First-principles data

IrAl (Pm-3m), O migration by the interstitial mechanism, under 1 bar of O2, as if the solution stayed dilute and no compound formed
functional: RPBE + harmonic transition-state theory on rescaled r2SCAN geometries and vibrations
remark: not checked against measurements; the real crystal is probably full of vacancies, unlike this ideal one
log10 of the permeability in atoms/(m s) (100 °C): -1.1
log10 of the permeability in atoms/(m s) (400 °C): 7.3
log10 of the permeability in atoms/(m s) (800 °C): 11.2